DFT results

We ran HSE06@PBE on phenacite-type germanium nitride and found that its calculated direct gap Eg,dir is 3.307 eV.

We ran HSE06@PBE on Ga8Te2Se5S (space group P3m1) and found that its calculated direct gap Eg,dir is 0.976 eV.

When rhombohedral SnSi3O8 (space group R3m) is calculated with PBEsol, the orientationally averaged effective hole mass (harmonic average) is 2.165 m_0.

When Ca2Cu6P5 (space group I4/mmm) (-1% biaxial strain in the (001) plane) is calculated with PBE, the volume per atom is 15.1 A^3/atom.